Calculated properties

Calculations on cyclo[CCCHCHCHCH] adsorbed on Si/Ti-terminated C54-TiSi$_2$(131) (axes a < b < c) with rev-vdW-DF2 yield a shortest bond from adsorbate C to surface Si of 1.89 Å, a shortest bond from adsorbate C to surface Ti of 2.22 Å and a longest C-C bond length within the adsorbate of 1.44 Å.
With rev-vdW-DF2, we obtain for CH on the Si-terminated tetragonal WSi$_2$(112) surface at an initial O coverage of 12.1 atoms/nm² (slab cell with a surface area of 1.24 nm²) (remark: the surface itself rearranges; the layer rearranges into a higher form than its reference, and a lower one may exist; may include a further rebuilding of the surface) a shortest bond from adsorbate C to surface Si of 1.90 Å, a shortest bond from adsorbate C to surface W of 2.02 Å and a C-H bond length within the adsorbate of 1.11 Å.
With rev-vdW-DF2, we obtain for CH3 adsorbed on Si-terminated CoSi2(111) precovered with 5.4 CH3 per nm² (slab cell with a surface area of 1.12 nm²) (remark: the surface itself rearranges; the layer rearranges into a lower form than its reference) a shortest bond from adsorbate C to surface Si of 1.90 Å and a C-H bond length within the adsorbate of 1.10 Å.
With rev-vdW-DF2, we obtain for Ru(hfac)2(CO)2 adsorbed on Ru(0001) precovered with 12.6 Si per nm² (1.59 nm² cell, hfac: hexafluoroacetylacetonate) (remark: an adsorbed state may be short-lived; the layer has a lower arrangement that the search missed; the search may have missed a lower arrangement of the layer) a shortest bond from adsorbate C to surface Si of 1.98 Å, a shortest bond from adsorbate O to surface Si of 1.67 Å, a longest Ru-C bond length within the adsorbate of 2.02 Å, a longest C-O bond length within the adsorbate of 1.44 Å, a longest Ru-O bond length within the adsorbate of 2.13 Å and a longest C-C bond length within the adsorbate of 1.54 Å.
Calculations on cyclo[CCHCHCHCH]/MoSi$_2$(10$\bar{1}$1) (hexagonal, Si termination) with rev-vdW-DF2 yield a shortest bond from adsorbate C to surface Si of 1.87 Å, a shortest bond from adsorbate C to surface Mo of 2.44 Å, a longest C-C bond length within the adsorbate of 1.52 Å and a longest C-H bond length within the adsorbate of 1.10 Å.
Calculations on cyclo[C(CH$_3$)N(CH$_3$)SiN(CH$_3$)] on NiSi(010) with mixed Ni–Si termination (cell axes ordered b < a < c) with rev-vdW-DF2 yield a shortest bond from adsorbate C to surface Si of 2.00 Å, a shortest bond from adsorbate N to surface Ni of 2.10 Å, a shortest bond from adsorbate Si to surface Ni of 2.36 Å, a shortest bond from adsorbate Si to surface Si of 2.61 Å, a shortest bond from adsorbate N to surface Si of 1.87 Å and a C-C bond length within the adsorbate of 1.51 Å.
With rev-vdW-DF2, we obtain for cyclo[C(CCH2)CHCHCHCH] adsorbed on Ni-terminated δ-Ni2Si(100) (axes b < a < c) precovered with 15.3 Si per nm² (slab cell with a surface area of 1.05 nm²) (remark: the surface itself rearranges) a shortest bond from adsorbate C to surface Si of 1.89 Å and a longest C-C bond length within the adsorbate of 1.55 Å.
With rev-vdW-DF2, we obtain for adsorbed CH$_2$CHCH on the Si-terminated (111) surface of NiSi$_2$ at a preadsorbed Si coverage of 15.6 atoms nm⁻² (slab cell with a surface area of 1.15 nm²) (remark: the surface itself rearranges; the layer rearranges into a lower form than its reference) a shortest bond from adsorbate C to surface Si of 1.89 Å, a longest C-H bond length within the adsorbate of 1.10 Å and a longest C-C bond length within the adsorbate of 1.51 Å.
With rev-vdW-DF2, we obtain for adsorbed CH$_3$NCH$_2$ on the Si-terminated (110) surface of Mo$_3$Si at a preadsorbed Si coverage of 17.7 atoms nm⁻² (slab cell with a surface area of 1.35 nm²) (remark: the search may have missed a lower arrangement of the layer) a shortest bond from adsorbate C to surface Si of 1.94 Å, a shortest bond from adsorbate N to surface Si of 1.71 Å, a longest C-H bond length within the adsorbate of 1.11 Å and a C-N bond length within the adsorbate of 1.46 Å.